{"formula": "RuTeSe (010) surface", "sg": "Pmn2_1", "case": "18.5 Å thick layer", "xc": "r2SCAN+rVV10", "ionization energy [eV]": 4.76}
{"formula": "SnSi2Ge3", "sg": "I-4m2", "case": "point defect Sn(Si)[0], +1% biaxial strain in the (001) plane, 54-atom supercell", "xc": "hybrid DFT (HSE06)", "theoretical max. energy gap near EF [eV]": 0.838, "theoretical E_gap (HOMO-LUMO) [eV]": 0.838}
{"formula": "YSi2TaO8", "sg": "I-4m2", "case": "point defect v(Si)[0] (site 1 of 2), 36-atom host supercell, chemical potentials taken from the elemental phases", "xc": "PET-OMat-S (machine-learned potential)", "ΔEf [eV]": 10.80}
{"formula": "TiSiC2", "sg": "P3m1", "case": "(11-20) surface, 4.9 Å film", "xc": "PET-OMat-S (machine-learned potential)", "E_surf [J/m2]": 1.89}
{"formula": "γ-TiAl (110) surface", "case": "12.0 Å thick layer", "xc": "LDA (VWN)", "near-Fermi-level density of states (DOS, window half-width ≈ 0.2 eV) [states/eV per atom]": 0.970}
{"formula": "InGaAlAs3", "sg": "Pmm2", "case": "point defect Sn(Al), on 1 of 4 sublattice sites", "xc": "DFT (r2SCAN)", "remark": "doubtful: it includes the strain energy of another functional's geometry", "substitution energy [eV]": 1.83}
{"formula": "GaAl3N2P2", "sg": "Pm", "case": "neutral P vacancy (next to 4 Al), 32-atom cell", "xc": "DFT (PBEsol)", "theoretical max. energy gap near EF [eV]": 0.340, "theoretical E_gap (HOMO-LUMO) [eV]": 0.000}
{"formula": "MoCoAl10", "sg": "R-3", "xc": "DFT (r2SCAN)", "near-Fermi-level density of states (DOS, window half-width ≈ 0.4 eV) [states/eV per atom]": 0.454}
{"formula": "Ag", "case": "(0001)-oriented film, ca. 10 Å thick, outermost silver exchanged for aluminum", "xc": "DFT (PBEsol)", "work function [eV]": 4.18}
{"formula": "LiNbO3", "sg": "C2/m", "xc": "DFT-LDA", "conduction-band effective mass [m_0]": 1.21}
{"formula": "Mo", "sg": "Im-3m", "case": "(001) surface, 9.4 Å film", "xc": "WC", "remark": "doubtful: it includes the strain energy of another functional's geometry", "E_surf [J/m2]": 3.62, "experiment": "Mo (bcc, Im-3m): mean surface energy 2.2 J/m²"}
{"formula": "ordered Zr0.5Ti0.5N", "sg": "R-3m", "case": "point defect v(N)[0] (next to 3 Ti and 3 Zr), 32-atom host supercell, chemical potentials taken from the elemental phases", "xc": "DFT (PBEsol)", "ΔEf [eV]": 3.09}